Formula & Space group & System & lab value & Method & Remark & Surface energy [J/m²] \\
\hline
Heusler ScCu$_{2}$In (110) & No. 225 & 6.7 Å slab & - & PBE & doubtful: it includes the strain energy of another functional's geometry & 1.3 \\
hexagonal Na3Sb & P63/mmc & (0001) surface, 9.5 Å film & - & WC & doubtful: it includes the strain energy of another functional's geometry & 0.3 \\
B2 HfRu (110) & No. 221 & 9.1 Å slab & - & PBE & doubtful: it includes the strain energy of another functional's geometry & 2.3 \\
rhombohedral Y$_{2}$ScGaN$_{4}$ (11$\bar{2}$0) & No. 160 & 6.6 Å slab & - & PBE & doubtful: it includes the strain energy of another functional's geometry & 1.7 \\
NiAs-type SnCu (10$\bar{1}$0) & - & 10.7 Å slab & - & LDA & - & 1.2 \\
Hf3ZrCN & Amm2 & (010) surface, 7.5 Å film & - & PET-OMat-S (machine-learned potential) & - & 1.7 \\
trigonal GaAlInN$_{3}$ (11$\bar{2}$0) & No. 156 & 9.1 Å slab & - & PBEsol & - & 1.7 \\
beta-zirconium monosilicide (010) & No. 63 & 9.9 Å slab & - & PBEsol & - & 2.2 \\
orthorhombic PtGe$_{2}$ (platinum digermanide) & No. 58 & (010)-oriented surface, 12.4 Å slab & - & PBEsol & - & 1.3 \\
monoclinic GeSi$_{2}$N$_{4}$ (010) & No. 11 & 7.4 Å slab & - & revPBE+D3 & doubtful: it includes the strain energy of another functional's geometry & 2.7 \\
orthorhombic W$_{2}$Ag (010) & No. 69 & 11.1 Å slab & - & PBE & - & 2.0 \\
WAl5 & P6322 & (10-10) surface, 12.8 Å film & - & LDA & doubtful: it includes the strain energy of another functional's geometry & 2.2 \\
HfSiC2 & R3m & (11-20) surface, 8.2 Å film & - & LDA & doubtful: it includes the strain energy of another functional's geometry & 1.9 \\
CoNiSi4 & P4/mmm & (101) surface, 6.2 Å film & - & PBEsol & - & 1.5 \\
trigonal Ti$_{3}$Ta$_{3}$Ru$_{4}$Cu$_{2}$ (10$\bar{1}$0) & No. 164 & 11.4 Å slab & - & PBEsol & doubtful: it includes the strain energy of another functional's geometry & 2.7 \\
tetragonal Fe$_{4}$Ni (001) & No. 139 & 7.1 Å slab & - & revPBE & doubtful: it includes the strain energy of another functional's geometry & 2.6 \\
SnGe2SeTe2 & P3m1 & (010) surface, 8.5 Å film & - & r2SCAN & doubtful: it includes the strain energy of another functional's geometry & 0.3 \\
orthorhombic nickel monogermanide (010) & No. 62 & 5.1 Å slab & - & PET-OMat-S (machine-learned potential) & - & 1.3 \\
monoclinic SnMgO$_{2}$ (010) & No. 11 & 3.5 Å slab & - & r2SCAN & doubtful: it includes the strain energy of another functional's geometry & 0.9 \\
orthorhombic Ag$_{2}$CuAl$_{2}$ (010) & No. 71 & 5.9 Å slab & - & EAM (force field) & - & 1.1 \\
cubic Ta (elemental tantalum) & No. 229 & (110)-oriented surface, 7.0 Å slab & Ta (Im-3m): mean surface energy 2.5 J/m² (solid-vapor, at the melting point) & PBEsol & doubtful: it includes the strain energy of another functional's geometry & 2.6 \\
rhombohedral Ga$_{4}$AlAs$_{5}$ (11$\bar{2}$0) & No. 160 & 6.1 Å slab & - & PET-OMat-S (machine-learned potential) & - & 0.6 \\
CoNiB2 & Amm2 & (010) surface, 5.7 Å film & - & PBE & doubtful: it includes the strain energy of another functional's geometry & 2.8 \\
rutile-type iridium(IV) oxide (100) & - & 11.4 Å slab & - & PBE & - & 1.9 \\
rhombohedral Be$_{3}$CdS$_{2}$Te$_{2}$ (11$\bar{2}$0) & No. 160 & 9.8 Å slab & - & MACE-MPA-0 (machine-learned potential) & - & 0.2 \\
Hf2NbN3 & Cmcm & (001) surface, 4.5 Å film & - & r2SCAN+rVV10 & doubtful: it includes the strain energy of another functional's geometry & 1.7 \\
tetragonal Sc$_{2}$AlN$_{3}$ (001) & No. 139 & 13.1 Å slab & - & SevenNet-l3i5 (machine-learned potential) & - & 0.8 \\
tetragonal Nb$_{2}$HfO$_{6}$ (001) & No. 136 & 9.0 Å slab & - & SevenNet-0 (machine-learned potential) & - & 1.0 \\
Ca3SSe2 & P-6m2 & (11-20) surface, 4.1 Å film & - & PET-OMat-S (machine-learned potential) & - & 0.5 \\
orthorhombic TiVO$_{4}$ (010) & No. 65 & 9.8 Å slab & - & PET-OMat-S (machine-learned potential) & - & 0.6 \\
wurtzite cadmium(II) selenide (10$\bar{1}$0) & No. 186 & 7.5 Å slab & - & PET-OMat-S (machine-learned potential) & - & 0.2 \\
FeB-type titanium monosilicide (010) & - & 7.2 Å slab & - & PBEsol & - & 2.2 \\